Computed values

Experimentally, GaP0.5As0.5 (alloy, F-43m) has a thermal conductivity of 0.14 W/(cm K) (polycrystal, 273 K, Te-, Se- or Si-doped, n = 2-4e18 cm-3). With PBEsol, we obtain for monoclinic ordered GaP₀.₅As₀.₅ in C2/m, No. 12 a wavenumber of the lowest-lying optical phonon at the Brillouin zone centre (negative if imaginary) of 54.70 1/cm, an isotropic average of the lattice thermal conductivity tensor at 300 K of 23.10 W/(m·K) and an average κ_L at 300 K (isotopically pure) of 23.48 W/(m·K).